DFT results

harmonic transition-state theory on optB88-vdW//rev-vdW-DF2 predicts that the reaction N2H4* → NH2NH* + H* on Mo(321) precovered with 1.8 acac per nm² (1.67 nm² cell, acac: acetylacetonate) (remark: the same calculation in rev-vdW-DF2 missed its lab check on clean surfaces' barriers; the layer has a lower arrangement that the search missed) has a log10 of the forward rate constant in s⁻¹ (200 °C) of 8.2, a log10 of the forward rate constant in s⁻¹ (300 °C) of 9.0, a log10 of the forward rate constant in s⁻¹ (400 °C) of 9.6 and a log10 of the backward rate constant in s⁻¹ (300 °C, per site at unit coverages) of -1.5.
optB86b-vdW predicts that a bilayer of GaSe-type Ga2SSe (Se-Ga-Ga-S from the bottom) on GaS in AbbA AbbA stacking (stacking written from the bottom layer up, anion sites capitalized, lattice mismatch fully accommodated by strain) (remark: not checked against measurements; sensitive to the choice of valence shells) has an energy relative to AbbA BccB stacking of 61.75 meV per unit cell and an interlayer spacing between the facing atomic planes of 3.793 Å.
RPBE//rev-vdW-DF2 gives atomic I adsorbed on Si-terminated CoSi2(111) precovered with 4.0 (Cp) per nm² (1.49 nm² cell) (remark: the same calculation in rev-vdW-DF2 missed its lab check on clean surfaces; the layer rearranges into a higher form than its reference, and a lower one may exist; the layer has a lower arrangement that the search missed) an adsorption energy (negative if bound) of -1.18 eV.
LDA on r²SCAN+rVV10 geometries predicts that a free-standing (001) film of 6 cation layers cut from antipolar orthorhombic (Pbca) HfO2 (indexed on a 10.0 × 5.2 × 5.0 Å cell, bare, doped with 1 Si for Hf per 52 Å² cell, dopants in the outermost cation layer) (remark: the same calculation in r2SCAN+rVV10 missed its lab check) has a segregation energy from the film's middle (negative if favorable) of -2.669 eV per Si.
r²SCAN-D4//rev-vdW-DF2 predicts that solid Zr(C5Me5)2H2 (crystalline molecular solid of P21212 symmetry, 8 formula units per primitive unit cell) (remark: the same calculation in rev-vdW-DF2 missed its lab check on differences between like compounds) has a static sublimation energy (no vibrations) of 106.3 kJ/mol, a sublimation enthalpy at 298 K (estimated as the static energy minus 2RT) of 101.3 kJ/mol and a D4 dispersion part of the static sublimation energy of 71.6 kJ/mol.
r²SCAN+rVV10 predicts that (Sr, Zr) co-substituted perovskite BaTiO3 (1 Sr on Ba sites and 1 Zr on Ti sites per 8 formula units) (unstressed R3m structure, one quasi-random configuration, a ≤ b ≤ c in pseudocubic notation) (remark: not checked against measurements; includes local shifts around the defects) has a mean polar displacement of Ti along a of 0.104 Å, a mean polar displacement of Ti along b of 0.104 Å and a mean polar displacement of Ti along c of 0.104 Å.
transition-state theory on HSE06//r²SCAN+rVV10 with r²SCAN+rVV10's prefactor predicts that a single Bi adatom on monolayer MoTe2 (remark: the same calculation in r2SCAN+rVV10 missed its lab check on barriers; only a scale, as the barrier is under 3 kT) has a rate per path of hopping in the easiest direction (25 °C) of 2.2e+11 s⁻¹, a rate per path of hopping in the easiest direction (100 °C) of 2.7e+11 s⁻¹, a rate per path of hopping in the easiest direction (250 °C) of 3.5e+11 s⁻¹ and a rate per path of hopping in the easiest direction (400 °C) of 4e+11 s⁻¹.
DFT (r2SCAN) gives the (In_{Ge}–Si_{Ge}) defect complex in diamond-cubic Ge (at the experimental lattice parameters, charge state -1) a Bader charge of Ge (mean over 3 atoms 3.0 Å from the defect's centre) of -0.11 e, a Bader charge of Ge (mean over 3 atoms 3.2 Å from the defect's centre) of -0.12 e, a Bader charge of Ge (mean over 5 atoms 4.1 Å from the defect's centre) of 0.00 e, a Bader charge of Ge (mean over 2 atoms 4.2 Å from the defect's centre) of 0.00 e and a Bader charge of Ge (mean over 3 atoms 5.0 Å from the defect's centre) of 0.00 e.
hybrid DFT (HSE06) gives a Ti_{Ga} center in ordered Ga0.75Al0.25P (P-43m, No. 215) (ordered compound, μi set to the pure elements) (remark: a hybrid suits this metal reservoir poorly; not checked against measurements) a formation energy with Fermi level in mid gap of 0.26 eV, a most stable charge with Fermi level in mid gap of 0.00 e, a formation energy with Fermi level at valence band top (charge +1) of -0.40 eV, a formation energy with Fermi level at valence band top (charge 0) of 0.26 eV and a formation energy with Fermi level at valence band top (charge -1) of 1.98 eV.
r²SCAN+rVV10 + SOC gives substitutional defect Re_In in an unsupported InSe sheet one monolayer thick (remark: such values missed their lab check) a transition level above valence band (0/-1) of 2.05 eV, a transition level below conduction band (0/-1) of 0.00 eV and a transition level relative to the vacuum level (0/-1) of -4.19 eV.
DFT-PBEsol predicts that interstitial lithium diffusion in zircon (ZrSiO4) (path: the lowest for long-range travel along one line, charge +1) (remark: not checked against measurements) has a lowest principal value of the saddle's elastic dipole less the ground state's orientation average (positive if it expands the crystal) of -2.2 eV, a middle principal value of the saddle's elastic dipole less the ground state's orientation average (positive if it expands the crystal) of -0.9 eV and a highest principal value of the saddle's elastic dipole less the ground state's orientation average (positive if it expands the crystal) of 1.1 eV.
PBEsol + Landauer transport gives (011)-twinned MnP-type NiSi with Si replaced by W at the twin boundary (solute coverage of 1.51 nm⁻²) (remark: the same calculation in r2SCAN missed its lab check on pure metals' clean boundaries; the solute changed the boundary's structure; may not be converged) a specific resistance added to the clean boundary's of 0.21 fΩ m², a specific resistance of 1.99 fΩ m², a mean electron reflection probability of 53.2 % and a Landauer conductance per area of 0.2671 ×10¹⁵ S/m².
ωB97M-V//ωB97X-D3(BJ) predicts that the gas-phase protolysis SiBr4 + HN(CH3)2 → SiBr3N(CH3)2 + HBr has a Eckart tunneling factor at the highest transition state (100 °C) of 1, a Eckart tunneling factor at the highest transition state (200 °C) of 1, a Eckart tunneling factor at the highest transition state (300 °C) of 1 and a Eckart tunneling factor at the highest transition state (400 °C) of 1.
DD-r²SCAN predicts that the (C_{N}–Ca_{Al}) defect complex in w-AlN (most stable configuration of each charge state) (remark: not checked against measurements) has a lowest principal value of the elastic dipole (positive if it expands the crystal) (charge 0) of 17.7 eV, a middle principal value of the elastic dipole (positive if it expands the crystal) (charge 0) of 19.3 eV and a highest principal value of the elastic dipole (positive if it expands the crystal) (charge 0) of 24.3 eV.
DD-PBE0 on HSE06 geometries gives a Nb_{Al} center in α-Al2O3 (charge +1, spin 1/2, about C1 symmetry, nucleus: Nb with 6 O at 1.90 to 2.09 Å, part of the defect and with the most spin) a net spin on the atom (in its Voronoi cell) of 0.772 electrons.
RPBE//r²SCAN+rVV10 predicts that the reaction Y(NMe2)2* + F* → Y vacancy + YF(NMe2)2(g) at a top Y atom (originally bonded to 3 O and 3 F) on fluorinated bixbyite Y2O3(111) with 3.1 F/nm² (1.94 nm² supercell) (remark: not checked against measurements; a state may be metastable) has a desorption energy of the etch product of 3.62 eV.
HSE06 on r²SCAN+rVV10 geometries gives polar Pca2₁ ZrO2 with cation-site Y and anion-site H fractions of 3.12% and 1.56% respectively (0 GPa, one Zr31YO63H quasirandom supercell, lowest of the unconstrained ferroelectric switching paths found, 32 formula units) a computed band gap (at the transition state) of 5.65 eV.
DFT-PBEsol gives an anatase TiO2/SiO2 (001) superlattice (5/1 layers, no applied stress, I-4m2, ideal anatase a, b, c with a ≤ b, uniform domain at 0 K, clamped) (remark: the same calculation in r2SCAN+rVV10 missed its lab check; functionals give different space groups) a mean static permittivity of 32.0, a static permittivity normal to the layers of 19.4, a static permittivity along a of 38.4, a static permittivity along b of 38.4 and a static permittivity along c of 19.4.
DFT (r2SCAN) gives an O atom (bonded to 4 In; 3.57 Å from the defect) at interstitial H (charge -1; as a hydroxyl; nearest metals Zn at 2.2 Å, In at 2.3 Å, In at 2.4 Å, In at 2.6 Å and Zn at 2.7 Å) in amorphous In-Zn-O with In:Zn = 2:1 (remark: such values missed their lab check; a learned potential made the glass; it may ionize in a larger cell; metals trap two of the electrons, and in HSE06 such forms are almost never as stable as charge +1; includes a lasting rearrangement of the glass) a quadrupole coupling C_Q of ¹⁷O of -1.31 MHz and a field-gradient asymmetry η of 0.59.
r²SCAN+rVV10 predicts that the oxygen-vacancy–nitrogen complex near the interface of amorphous-SiO2-capped monolayer MoS2 (distance from interface 1 into the amorphous SiO2: 1.8 Å) (remark: one site in one model; not checked against measurements) has a binding energy (positive if bound) relative to a free N atom (charge 0 before and after) of 5.50 eV, a binding energy (positive if bound) relative to a free N atom (Fermi level at mid-gap of monolayer MoS2) of 5.60 eV and a binding energy (positive if bound) relative to a free N atom (Fermi level at the CBM of monolayer MoS2) of 6.46 eV.
HSE06-D3//r²SCAN+rVV10 predicts that GaEt3 adsorbed on bare In0.5Ga0.5As(110) (molecular adsorbate, areal density 0.69 nm⁻²) (remark: the same calculation in r2SCAN+rVV10 missed its lab check; the alloy is an ordered stand-in) has an adsorption energy (negative if bound) of -1.56 eV.
hybrid DFT (HSE06) gives a Ga_{Zr} center in monoclinic ZrO2 (P21/c, No. 14) (charge +2, spin 3/2, about C1 symmetry, nucleus: O with 3 Zr at 2.09 to 2.17 Å and 1 O at 2.30 Å, 5.15 Å from the atom with the most spin) (remark: a lower, rearranged state exists) a principal ¹⁷O hyperfine value (smallest in size) of 0.18 MHz, a principal ¹⁷O hyperfine value (middle in size) of -0.20 MHz, a principal ¹⁷O hyperfine value (largest in size) of -48.9 MHz and a core-polarization part of the isotropic ¹⁷O hyperfine coupling of 14.0 MHz.
transition-state theory on r²SCAN+rVV10 predicts that the reaction O-H* + AlMe2Cl → O-AlMe2* + HCl (first ligand exchange) on OH-terminated α-cristobalite SiO2(101) with 4.9 OH nm⁻² as single silanols (cell area 1.63 nm²) (remark: this method missed its lab check on barriers) has a log10 of the rate of crossing the barrier in s⁻¹ (from the gas at 1 Torr, per free site, 400 °C) of 4.6, a log10 of the rate constant of crossing the barrier in s⁻¹ (from the adsorbed state, 100 °C) of 3.7, a log10 of the rate constant of crossing the barrier in s⁻¹ (from the adsorbed state, 200 °C) of 5.6, a log10 of the rate constant of crossing the barrier in s⁻¹ (from the adsorbed state, 300 °C) of 6.8 and a log10 of the rate constant of crossing the barrier in s⁻¹ (from the adsorbed state, 400 °C) of 7.6.
PBEsol ΔSCF on HSE06 geometries predicts that an O atom (bonded to 3 Al at 1.76 to 1.92 Å; 2.5 Å from the defect's centre; 3.7 Å into the amorphous Al2O3 from the other interface) at interstitial H (charge -1; 5.4 Å into the amorphous Al2O3 from the interface) in a stack of a-Al2O3 on a-SiO2 (remark: atoms' shifts narrowly missed their lab check; one small model of the interface; includes a wider rearrangement of the stack; atoms move off their sites) has a core-level O 1s binding-energy shift (relative to the mean line inside the amorphous Al2O3 without the defect) of -0.79 eV, an initial-state part of the O 1s shift (relative to the mean line inside the amorphous Al2O3 without the defect) of -0.71 eV and a final-state (screening) part of the O 1s shift (relative to the mean line inside the amorphous Al2O3 without the defect) of -0.08 eV.